Computed values

We ran LAK on r2SCAN geometries on an O atom (bonded to 2 In and 1 Zn; 3.97 Å from the defect) at interstitial H (charge -1; as H on metal; nearest metals Zn at 1.6 Å, Ga at 2.0 Å, Zn at 2.2 Å, Zn at 2.8 Å and Ga at 2.9 Å) in amorphous InGaZnO4 (cooled at 3 K/ps) (remark: such values missed their lab check; a learned potential made the glass; usually not the lowest form at this charge) and found that its ¹⁷O quadrupolar coupling constant C_Q is 3.92 MHz.